Simulation summary

| Compound | System | Method | Distance from the Ta atom to its nearest neighbour, Se (charge +5) [Å] | Distance from the Ta atom to its nearest neighbour, Se (charge +4) [Å] | Distance from the Ta atom to its nearest neighbour, Se (charge +3) [Å] |
|---|---|---|---|---|---|
| rhombohedral Bi2Se3 | tantalum interstitial defect | r2SCAN+rVV10 | 2.59 | 2.60 | 2.63 |